Simulation summary

| formula | symmetry | case | theory | remark | result |
|---|---|---|---|---|---|
| CsKPb2O3 | C2 | - | r²SCAN | - | directional harmonic mean hole mass ⟨1/mh*⟩⁻¹ 0.395 m_e; ω_max(Γ) of the simulation cell 587.5 1/cm; enthalpy of mixing ΔH_mix from the I213 end members K2Pb2O3 and Cs2Pb2O3 17.28 meV per atom |
| Nb2MoPt | P4/mmm | keeping the Nb2MoCu lattice | AM05 | - | density of electronic states g(E) within roughly 0.2 eV on either side of the Fermi level 0.893 states/eV per atom; mean magnitude of the group velocity on the Fermi surface 3.912 10⁵ m/s |
| WMoSi4 | P4/nmm | - | DFT-LDA | - | calculated E_gap 0.00 eV |
| WCo3Al2 | P4/mmm | (001)-plane biaxial strain: +0.75% | MS-PBEl | - | atomic volume 11.9 Å³ per atom |
| NaInSTe | Cc | - | r²SCAN | without LO-TO splitting | maximum zone-center phonon frequency (no LO-TO splitting) 314 1/cm |
| In2Al2As3Bi | R3m | - | r2SCAN+SOC | - | density of electronic states g(E) within roughly 0.2 eV on either side of the Fermi level 0.073 states/eV per atom |
| Na2ZnSiS4 | I-4 | - | HSE | - | calculated E_gap 4.45 eV |
| Ga2SbS4 | I4/m | - | r²SCAN | - | a-axis lattice constant 7.410 Å; c lattice constant 6.092 Å; crystallographic density Dx 3.867 g/cc; mean nearest-neighbour (NN) spacing 2.363 Å; shortest S–neighbor distance in the first coordination shell 2.296 Å; longest S–X distance (X = first-shell neighbor) 2.296 Å |
| TiZr5C3 | R3 | on the lattice of TiTa5C3 | r²SCAN | - | mean nearest-neighbour (NN) spacing 2.140 Å; Zr-site bond length averaged over the 3 nearest neighbours 2.209 Å |
| Ni2GeSb | P-6m2 | - | PET-OMat-S (machine-learned potential) | - | G_VRH 43.13 GPa; Young's modulus E in the Hill approximation 115.9 GPa; C11 164.0 GPa; C12 110.2 GPa; C13 91.16 GPa; C33 197.3 GPa |
| Hg2SeTe | Pmc21 | - | GGA-PBEsol | metallic, and in good metals electrons carry most of the heat; the lattice part leaves out scattering by electrons, so may be too high | lowest zone-centre optic mode frequency (negative when imaginary) 15.63 1/cm; isotropic average of the lattice thermal conductivity tensor at 300 K 0.714 W/(m·K); Tr(κL)/3 at 300 K with zero isotopic mass variance 0.715 W/(m·K) |
| Ga2AlSb3 | I-4m2 | +1.2% uniaxial strain along [100] | PBEsol+D3 | - | calculated E_gap 0.30 eV |